DFT results

compound	space group	case	method	remark	result
amorphous HfO2 on an amorphous InGaZnO4 substrate	-	Hf atom (bonded to 6 O at 2.02 to 2.35 Å; bonded to the added O; 0.5 Å into the amorphous HfO2 from the interface) at interstitial O (charge 0; 0.5 Å into the amorphous HfO2 from the interface) in a stack	PBEsol ΔSCF on HSE06 geometries	atoms' shifts narrowly missed their lab check; one small model of the interface; the frozen core made Hf's shifts 21% too large in test molecules	core-level Hf 4f binding-energy shift (relative to the mean line inside the amorphous HfO2 without the defect) 0.36 eV; initial-state part of the Hf 4f shift (relative to the mean line inside the amorphous HfO2 without the defect) 0.36 eV; final-state (screening) part of the Hf 4f shift (relative to the mean line inside the amorphous HfO2 without the defect) 0.00 eV
clean nickel (111) surface	-	ordered monolayer of the alcohol C4H10O (R-OH → RO* + ½ H2, R = butyl), 5.5 molecules per nm², 2 per cell	BEEF-vdW on rev-vdW-DF2 geometries	this kind of calculation missed its lab check; such changes were mostly too negative	change in work function on coating -2.04 eV
F-43m SiGe host with zinc incorporated at 1.56% of the germanium lattice positions (3.7×10²⁰ cm⁻³)	-	ordered alloy, periodic array of neutral dopants, at the undoped r2SCAN lattice, no spin-orbit coupling	LAK on r²SCAN geometries	not checked against measurements	Fermi level below the valence band edge (undoped host with as many holes in jellium) 0.289 eV
HfZrO4	Pc	nitrogen-tungsten pair (N(O)–W(Hf)), an ordered alloy, in its lowest form at each charge	DD-r²SCAN	its two charges lie on unlike sites or axes; not checked against measurements	transition level above valence band (0/-1) 4.39 eV; pressure coefficient of the transition level's height above the valence band (0/-1) -7 meV/GPa; pressure coefficient of the transition level's depth below the conduction band (0/-1) 21 meV/GPa
Ta-site Sb in amorphous Ta4N5	-	mean over sites	r2SCAN	not checked against measurements; a learned potential made the glass; some hops differ from the host atom's; other atoms move most in some hops; some hops don't start from their lowest state; sites were chosen for an easy hop of the host's atom	activation energy of the vacancy hop relative to Ta's own (barrier difference less binding) -0.24 eV
vacancy-compensated Li-doped Pca2₁ Hf0.5Zr0.5O2, Li on 6.25% of cation sites and vacancies on 4.69% of O sites	-	stress-free, one quasi-random Hf15Zr15Li2O61 cell	r2SCAN	not checked against measurements; the polar phase is strongly distorted	lattice constant a 5.225 Å; lattice constant b 5.061 Å; lattice constant c 5.104 Å
reaction Ru(dmbd)(CO)3* → Ru(CO)3* + dmbd* on Al-terminated RuAl(100) precovered with 22.3 Ru per nm²	-	1.61 nm² cell, dmbd: 2,3-dimethylbutadiene	r²SCAN+rVV10//rev-vdW-DF2	the same calculation in rev-vdW-DF2 missed its lab check on clean surfaces' barriers; the surface itself rearranges; may include the slab's own magnetism; the layer rearranges into a higher form than its reference, and a lower one may exist; the search may have missed a lower arrangement of the layer; no saddle was found on the path	energy of the proposed path's top relative to the gas-phase reactant -5.29 eV
Ru	P63/mmc	substitutional Al-Ti pair (both on Ru sites), 96-site supercell	RPBE on rescaled r²SCAN geometries	the same calculation in r2SCAN missed its lab check on indium's pairs in Cu and Ag	binding energy (of the most stable configuration found, positive if they attract) 0.039 eV
CuAu-I ordered InGaAs2	-	tin-zinc pair (Sn(In)–Zn(Ga)), In and Ga in alternate (001) planes (the real alloy is mostly random), charge 0, atom: Sn with 4 As at 2.60 to 2.63 Å, part of the defect	r2SCAN	-	Bader charge of Sn (ground state) 0.80 e
bixbyite La2O3	-	interstitial argon (Ar(i))	DD-RSH-CAM	the carriers may be the host's own; a lower state may be missing; a charge may not be stable; the guest may have taken a host atom's site; this method missed its lab check	highest stable charge 2 e
wurtzite ZnO with Ga on 8.33% of the cation sites and compensating vacancies on 4.17% of the cation sites	-	stress-free, one quasi-random Zn42Ga4O48 cell, lowest unconstrained path found for polarization reversal in 48 formula units	r2SCAN	not checked against measurements	switching barrier 45.6 meV per formula unit
gas-phase reaction SiH2Cl2 + CH3SH → SiH2ClSCH3 + HCl	-	-	r²SCAN-D4//ωB97X-D3(BJ)	the same calculation in ωB97M-V missed its lab check on activation energies; part of the path wasn't followed, so the barrier may be higher	activation enthalpy at 298 K (from separated reactants, singlet path) 76.9 kJ/mol
β-Ga2O3	C2/m	Si on Ga's site next to a vacancy of Ga, charge -2, at a 4-fold site of Ga, Ci but nearly C2h symmetry, atom: the defect's Si, with 6 O as neighbours	PBEsol at r²SCAN's lattice	-	single-atom (Einstein) wavenumber (stiffest axis, with all other atoms held) 605 cm-1
diamond-cubic Ge	Fd-3m	platinum on a lattice site (Pt(Ge))	r²SCAN with HSE06 band edges	an unsure finite-size correction; unreliable, as a larger cell changes the relaxation energy greatly; this method missed its lab check on levels	relaxation energy (hole capture at charge -1) 0.13 eV
InGaZnO4 (R3m) with Ta on 6.25% of the Zn sites (7.7×10²⁰ cm⁻³)	-	crystal with Ga and Zn in separate layers, periodic array of neutral dopants, at the undoped r2SCAN lattice, site symmetry m, no spin-orbit coupling	r2SCAN	not checked against measurements	dopant scattering potential for electrons (rms matrix element times cell volume, between states 0.60 Å⁻¹ apart and 1.09 eV from the band edge) 27 eV Å³
non-crystalline Ga-Zn oxide of metal composition Ga:Zn = 5:1	-	Ga atom (bonded to 5 O; 3.16 Å from the defect) at interstitial H (charge -1; as H on metal; nearest metals Ga at 1.6 Å, Ga at 2.7 Å, Ga at 3.2 Å, Ga at 3.2 Å and Zn at 3.4 Å)	r2SCAN	not checked against measurements; a learned potential made the glass; usually not the lowest form at this charge; includes a lasting rearrangement of the glass; without the cell's charged background, about 0.2 eV higher per unit of positive charge; with the core hole its sign may differ	initial-state Ga 1s binding-energy shift (relative to its element's mean in the defect-free film) -0.60 eV; initial-state Ga 1s binding-energy shift (relative to the same atom without the defect) -0.45 eV